First-principles data

PBE0-D4//rev-vdW-DF2 run on sublimation 1/2 Al2(tBu)4(CH5N2)2(s) → AlC9H23N2(g) (CH5N2 has SMILES C[N-]N), molecular crystal, space group P21/c, 2 formula units per primitive cell, an ordered model of a disordered crystal (remark: the same calculation in rev-vdW-DF2 missed its lab check on differences between like compounds) finished: static sublimation energy (no vibrations) = 154.8 kJ/mol, sublimation enthalpy at 298 K (estimated as the static energy minus 2RT) = 149.8 kJ/mol
LAK run on L12 LuGa3, r2SCAN structure finished: product ρλ of resistivity and mean free path (constant mean free path) = 9.23 ×10⁻¹⁶ Ω m²
rev-vdW-DF2 run on isolated Ru adatom on clean Ta-terminated θ-TaN(0001) finished: distance to the nearest Ta atom (at its lowest site) = 2.49 Å, height above the clean surface's outermost atom (at its lowest site) = 1.85 Å, Bader charge (at its lowest site) = -0.80 e, magnitude of its Hirshfeld spin moment (at its lowest site) = 0.00 μB
rev-vdW-DF2//r2SCAN+rVV10 run on Si(100)-(2×1):H with one H per dimer atom, reaction SiH3(NSi2H6) → SiH3* + NSi2H6* (opening one of the surface's Si-Si bonds), 1.18 nm² cell (remark: r2SCAN+rVV10 missed its lab check on barriers) finished: activation barrier (from the adsorbed state) = 1.77 eV, transition-state energy (relative to the separated reactants) = 1.33 eV
r2SCAN+rVV10 with PBEsol's Born charges and ε∞ run on rutile TiO2, (001) film strained 50% of the way to the lattice of SnO2, space group I-4, the ideal rutile cell's axes a ≤ b, single domain at 0 K and fixed strain (remark: this method missed its lab check; its symmetry isn't settled; undoped rutile TiO2 comes out much too soft) finished: permittivity between fields of ±1 MV/cm (normal to the film) = 411, polarization induced by 1 MV/cm (normal to the film) = 36.28 μC/cm², energy density stored at 1 MV/cm (normal to the film) = 19.90 J/cm³
ωB97X-D3(BJ) run on gaseous WF⁻, quintet, anion of: tungsten monofluoride finished: zero-point energy = 0.033 eV, harmonic wavenumber = 534 cm-1
HSE06-D3(BJ)//r2SCAN+rVV10 with a ωB97M-V cluster correction run on Si0.5Ge0.5(100)-(2×1):Cl (one Cl per dimer atom), etch step (*Ge)2SiCl2 + HCl(g) → (*Ge)SiCl3 + *GeH (HCl breaking the Si-Ge back bond; once the site has reacted with 1 HCl), at the Si that starts bonded to Cl at 2.05, Cl at 2.07, Ge at 2.40 and Ge at 2.41 Å, whose 2.41 Å bond breaks, 1.22 nm² cell (remark: not checked against measurements; includes the strain of a crowded layer; one random arrangement of the alloy; other bonds change too) finished: reaction energy (from the separated reactants to the product) = 0.59 eV
r2SCAN run on tin-doped HfO2, orthorhombic, space group Pbcn (No. 60), 12.5% cation-site doping, stress-free, one quasi-random Hf28Sn4O64 cell (remark: not checked against measurements) finished: shortest edge of the pseudocubic cell = 4.893 Å, middle edge of the pseudocubic cell = 5.219 Å, longest edge of the pseudocubic cell = 5.735 Å